DFT results

compound, space group, method, result
AlCr5Se8, F-43m, r2SCAN and HSE06, largest longitudinal piezoelectric stress constant 0.09 C/m²; max. longitudinal piezo coefficient d 1.1 pC/N; highest piezoelectric d constant for shear deformation 2.0 pC/N; abs(d_h) 0.0 pC/N; maximum longitudinal piezoelectric voltage coefficient 9.1 mV m/N; largest squared thickness coupling factor 0.0 %
Ca3Sn2O7, "Cmc21, No. 36", DFT-r2SCAN, largest longitudinal piezoelectric stress constant 0.42 C/m²; max. longitudinal piezo coefficient d 3.1 pC/N; highest piezoelectric d constant for shear deformation 4.0 pC/N; abs(d_h) 0.1 pC/N; maximum longitudinal piezoelectric voltage coefficient 25.2 mV m/N; largest squared thickness coupling factor 0.6 %
Ag4ZrS4, "I-42m, No. 121", DFT-r2SCAN, largest longitudinal piezoelectric stress constant 0.27 C/m²; abs(d_h) 0.0 pC/N; thin-film piezo coefficient e31f (max.) 0.43 C/m²
Ag3Mg2SbO6, "P3112, No. 151", DFT-r2SCAN, largest longitudinal piezoelectric stress constant 0.00 C/m²; max. longitudinal piezo coefficient d 0.0 pC/N; highest piezoelectric d constant for shear deformation 0.0 pC/N; abs(d_h) 0.0 pC/N; maximum longitudinal piezoelectric voltage coefficient 0.0 mV m/N; largest squared thickness coupling factor 0.0 %
RuAsO4, "I41md, No. 109", PBEsol+U, largest longitudinal piezoelectric stress constant 0.11 C/m²; max. longitudinal piezo coefficient d 0.5 pC/N; highest piezoelectric d constant for shear deformation 1.2 pC/N; abs(d_h) 0.1 pC/N; maximum longitudinal piezoelectric voltage coefficient 2.7 mV m/N; largest squared thickness coupling factor 0.0 %
Sr5OS4, "I4, No. 79", r2SCAN+rVV10 and r2SCAN, largest longitudinal piezoelectric stress constant 0.56 C/m²; max. longitudinal piezo coefficient d 5.4 pC/N; highest piezoelectric d constant for shear deformation 4.9 pC/N; abs(d_h) 3.4 pC/N; maximum longitudinal piezoelectric voltage coefficient 56.2 mV m/N; largest squared thickness coupling factor 2.9 %
SrMgSi2P4, "I-4, No. 82", DFT-r2SCAN, largest longitudinal piezoelectric stress constant 0.71 C/m²; max. longitudinal piezo coefficient d 14.1 pC/N; highest piezoelectric d constant for shear deformation 56.0 pC/N; abs(d_h) 0.0 pC/N; maximum longitudinal piezoelectric voltage coefficient 91.1 mV m/N; largest squared thickness coupling factor 3.6 %
delta-Al(OH)3, -, DFT-r2SCAN, largest longitudinal piezoelectric stress constant 0.07 C/m²; max. longitudinal piezo coefficient d 0.4 pC/N; highest piezoelectric d constant for shear deformation 1.8 pC/N; abs(d_h) 0.0 pC/N; maximum longitudinal piezoelectric voltage coefficient 7.2 mV m/N; largest squared thickness coupling factor 0.0 %